First-principles data

Formula  Space group  Functional  ΔHf [eV per atom]
Hf3TaCN3  Pm-3m  r²SCAN  -1.50